| compound | case | theory | remark | standard Gibbs free energy change at 25 °C [kJ mol⁻¹] |
|---|---|---|---|---|
| aqueous conversion of C4H5O5⁻ (singlet, protonated at alcohol O and carboxyl O) to C4H5O5⁻ (singlet, closed by a hydrogen bond from an acidic OH to another of its oxygens, protonated at alcohol O and carboxyl O) | ligand, in any protonation state: L-malate | PBE0-D3(BJ)/SMD//B3LYP-D4 with no outer waters | not checked against measurements | -19.9 |
| the aqueous conversion of [Zn(C10H13N2O8)]⁻ (distorted octahedral, singlet, ligand bound by 2 amine N and 4 carboxyl O, protonated at carboxyl O) to [Zn(C10H13N2O8)(H2O)]⁻ (octahedral, singlet, ligand bound by 2 amine N and 3 carboxyl O, protonated at carboxyl O) | balanced by liquid water; ligand, in any protonation state: ethylenediaminetetraacetate | ωB97M-V/SMD//B3LYP-D4 with no outer waters | not checked against measurements | 15.8 |
| aqueous conversion of [TeO(C2O4)(OH)4]²⁻ (octahedral, singlet, ligand bound by 1 carboxyl O) to [TeO2(C2O4)(OH)2]²⁻ (octahedral, singlet, ligand bound by 2 carboxyl O) | balanced by liquid water; ligand, in any protonation state: oxalate | LC-ωPBE-D3(BJ)/SMD//B3LYP-D4 with no outer waters | not checked against measurements | 2.1 |
| the aqueous conversion of [Ba(C5H7O2)(H2O)7]⁺ (distorted capped square antiprismatic, singlet, ligand bound by 2 carbonyl O) to [Ba(C5H7O2)(H2O)6]⁺ (dodecahedral, singlet, ligand bound by 2 carbonyl O) | balanced by liquid water; ligand, in any protonation state: acetylacetonate | LC-ωPBE-D3(BJ)/SMD//B3LYP-D4 with no outer waters | not checked against measurements | -10.8 |
| the aqueous conversion of [Zn(C3H4N2)3(H2O)3]²⁺ (octahedral, singlet, ligand bound by 3 ring N, protonated at ring N ×3) to [Zn(C3H4N2)3(H2O)2]²⁺ (trigonal bipyramidal, singlet, ligand bound by 3 ring N, protonated at ring N ×3) | balanced by liquid water; ligand, in any protonation state: imidazole | r²SCAN-D4/SMD//B3LYP-D4 with no outer waters | not checked against measurements | -12.0 |
| aqueous conversion of [SiO(C7H4O3)(OH)2]²⁻ (tetrahedral, singlet, ligand bound by 1 phenolic O) to [Si(C7H4O3)(OH)4]²⁻ (trigonal bipyramidal, singlet, ligand bound by 1 phenolic O) | balanced by liquid water; ligand, in any protonation state: salicylate | ωB97M-V/SMD//B3LYP-D4 with no outer waters | not checked against measurements | 9.7 |
| aqueous conversion of [YBr(H2O)7]²⁺ (square antiprismatic, singlet) to [YBr(H2O)6]²⁺ (capped octahedral, singlet) | liquid water as the balancing species | LC-ωPBE-D3(BJ)/SMD//B3LYP-D4 with no outer waters | not checked against measurements | 6.8 |
| aqueous conversion of [In(C3H4N2)3(H2O)3]³⁺ (octahedral, singlet, ligand bound by 3 ring N, protonated at ring N ×3) to [In(C3H4N2)3(H2O)2]³⁺ (trigonal bipyramidal, singlet, ligand bound by 3 ring N, protonated at ring N ×3) | balanced by liquid water; ligand, in any protonation state: imidazole | ωB97M-V/SMD//B3LYP-D4 with no outer waters | not checked against measurements | 19.4 |
| aqueous conversion of [Mg(C5H7O2)(OH)(H2O)3] (octahedral, singlet, ligand bound by 2 carbonyl O) to [Mg(C5H7O2)(OH)(H2O)2] (trigonal bipyramidal, singlet, ligand bound by 2 carbonyl O) | balanced by liquid water; ligand, in any protonation state: acetylacetonate | r²SCAN-D4/SMD//B3LYP-D4 with no outer waters | not checked against measurements | 3.4 |
| the aqueous conversion of [Hf(C2H3O2)2(OH)3(H2O)]⁻ (pentagonal bipyramidal, singlet, ligand bound by 3 carboxyl O) to [Hf(C2H3O2)2(OH)3(H2O)]⁻ (octahedral, singlet, ligand bound by 2 carboxyl O) | ligand, in any protonation state: acetate | ωB97M-V/SMD//B3LYP-D4 with 12 explicit outer waters and a learned potential's vibrations | not checked against measurements; unsure by about 10 kJ/mol | 3.0 |
| aqueous conversion of [TiF3(OH)(H2O)2]⁻ (octahedral, doublet) to [TiF3(OH)(H2O)]⁻ (trigonal bipyramidal, doublet) | liquid water as the balancing species | LC-ωPBE-D3(BJ)/SMD//B3LYP-D4 with no outer waters | not checked against measurements | 1.7 |
| aqueous conversion of [Hf(C6H4NO2)(OH)(H2O)5]²⁺ (dodecahedral, singlet, ligand bound by 1 carboxyl O and 1 ring N) to [Hf(C6H5NO2)(OH)2(H2O)3]²⁺ (octahedral, singlet, ligand bound by 1 carboxyl O, protonated at ring N) | balanced by liquid water; ligand, in any protonation state: picolinate | PBE0-D3(BJ)/SMD//B3LYP-D4 with no outer waters | not checked against measurements | -8.7 |
| aqueous conversion of [Ce(C6H5O7)(OH)(H2O)4] (square antiprismatic, singlet, ligand bound by 1 alcohol O and 2 carboxyl O, protonated at carboxyl O) to [Ce(C6H5O7)(OH)(H2O)3] (capped octahedral, singlet, ligand bound by 1 alcohol O and 2 carboxyl O, protonated at carboxyl O) | balanced by liquid water; ligand, in any protonation state: citrate | LC-ωPBE-D3(BJ)/SMD//B3LYP-D4 with no outer waters | not checked against measurements | -4.5 |
| aqueous conversion of [Co(C2H5O7P2)(H2O)3] (octahedral, quintet, ligand bound by 1 alcohol O and 2 phosphoryl O, protonated at phosphoryl O ×2) to [Co(C2H5O7P2)(H2O)4] (octahedral, quintet, ligand bound by 2 phosphoryl O, protonated at phosphoryl O ×2) | balanced by liquid water; ligand, in any protonation state: 1-hydroxyethane-1,1-diphosphonate | LC-ωPBE-D3(BJ)/SMD//B3LYP-D4 with no outer waters | not checked against measurements; a ligand is largely a radical, so the oxidation state is only formal | 9.9 |
| aqueous conversion of [TiO(C2H4NO2)2(OH)]⁻ (distorted octahedral, singlet, ligand bound by 2 amine N and 2 carboxyl O) to [Ti(C2H4NO2)2(OH)3]⁻ (octahedral, singlet, ligand bound by 2 amine N and 1 carboxyl O) | balanced by liquid water; ligand, in any protonation state: glycinate | LC-ωPBE-D3(BJ)/SMD//B3LYP-D4 with no outer waters | not checked against measurements | 30.5 |
| the aqueous conversion of [Fe(CN)2(H2O)4]⁺ (octahedral, doublet, ligand bound by 2 C) to [Fe(CN)(HCN)(OH)(H2O)3]⁺ (octahedral, sextet, ligand bound by 1 C and 1 N, protonated at C) | balanced by liquid water; ligand, in any protonation state: cyanide | LC-ωPBE-D3(BJ)/SMD//B3LYP-D4 with no outer waters | not checked against measurements | 4.8 |
| aqueous conversion of [Cu(C2H3O3)(H2O)] (T-shaped, singlet, ligand bound by 1 alcohol OH and 1 carboxyl O, protonated at coordinated alcohol O) to [Cu(C2H3O3)(H2O)2] (T-shaped, singlet, ligand bound by 1 carboxyl O, protonated at alcohol O) | balanced by liquid water; ligand, in any protonation state: glycolate | ωB97M-V/SMD//B3LYP-D4 with 12 explicit outer waters and a learned potential's vibrations | not checked against measurements; unsure by about 10 kJ/mol | 9.0 |
| aqueous conversion of [MoO(C6H5O7)(H2O)2] (distorted octahedral, doublet, ligand bound by 1 alcohol O and 2 carboxyl O, protonated at carboxyl O) to [MoO(C6H6O7)(OH)(H2O)] (octahedral, doublet, ligand bound by 1 alcohol OH and 2 carboxyl O, protonated at carboxyl O and coordinated alcohol O) | balanced by liquid water; ligand, in any protonation state: citrate | PBE0-D3(BJ)/SMD//B3LYP-D4 with no outer waters | not checked against measurements | -3.4 |
| aqueous conversion of [As(PO4)(OH)2]²⁻ (trigonal pyramidal, singlet, ligand bound by 1 phosphoryl O) to [AsO(HPO4)(OH)]²⁻ (trigonal pyramidal, singlet, ligand bound by 1 phosphoryl O, protonated at phosphoryl O) | balanced by liquid water; ligand, in any protonation state: phosphate | ωB97M-V/SMD//B3LYP-D4 with 12 explicit outer waters and a learned potential's vibrations | not checked against measurements; unsure by about 10 kJ/mol | 19.0 |
| the aqueous conversion of [Co(C10H8N2)(H2O)4]²⁺ (octahedral, quartet, ligand bound by 2 ring N) to [Co(C10H8N2)(H2O)3]²⁺ (trigonal bipyramidal, quartet, ligand bound by 2 ring N) | balanced by liquid water; ligand, in any protonation state: 2,2′-bipyridine | PBE0-D3(BJ)/SMD//B3LYP-D4 with no outer waters | not checked against measurements | 7.6 |
| aqueous conversion of [Ce(CO3)(H2O)7]⁺ (capped square antiprismatic, doublet, ligand bound by 2 O) to [Ce(HCO3)(OH)(H2O)5]⁺ (capped trigonal prismatic, doublet, ligand bound by 1 O, protonated at O) | balanced by liquid water; ligand, in any protonation state: carbonate | ωB97M-V/SMD//B3LYP-D4 with no outer waters | not checked against measurements | 23.1 |
| the aqueous conversion of [CeCl2(OH)(H2O)4]⁺ (pentagonal bipyramidal, singlet) to [CeCl2(OH)(H2O)5]⁺ (dodecahedral, singlet) | balanced by liquid water | PBE0-D3(BJ)/SMD//B3LYP-D4 with no outer waters | not checked against measurements | 13.8 |
| aqueous conversion of [Zr(C7H4O3)(H2O)6]²⁺ (square antiprismatic, singlet, ligand bound by 1 carboxyl O and 1 phenolic O) to [Zr(C7H5O3)(OH)(H2O)4]²⁺ (pentagonal bipyramidal, singlet, ligand bound by 1 carboxyl O and 1 phenolic O, protonated at carboxyl O) | balanced by liquid water; ligand, in any protonation state: salicylate | r²SCAN-D4/SMD//B3LYP-D4 with no outer waters | not checked against measurements | -5.7 |
| the aqueous conversion of [Ce(C5HF6O2)(H2O)6]²⁺ (square antiprismatic, doublet, ligand bound by 2 carbonyl O) to [Ce(C5HF6O2)(H2O)7]²⁺ (capped square antiprismatic, doublet, ligand bound by 2 carbonyl O) | balanced by liquid water; ligand, in any protonation state: hexafluoroacetylacetonate | LC-ωPBE-D3(BJ)/SMD//B3LYP-D4 with no outer waters | not checked against measurements | 6.7 |